Calculated properties

Calculations on Ca₂Rh₃Pd in R-3m with HSE (remark: without LO-TO splitting) yield a top zone-centre optical mode of 257 1/cm.
Calculations on Al₆PAs₅ in C222 with r²SCAN (remark: without LO-TO splitting) yield a top zone-centre optical mode of 423 1/cm.
Calculations on spinel Ni₂GeO₄ (+2% biaxial strain in the (001) plane, other dimensions held) with r²SCAN (remark: without LO-TO splitting) yield a top zone-centre optical mode of 700 1/cm.
With HSE, we obtain for SrCuSeF in P4/nmm (-1% uniaxial strain along [110]) (remark: without LO-TO splitting) a top zone-centre optical mode of 303 1/cm.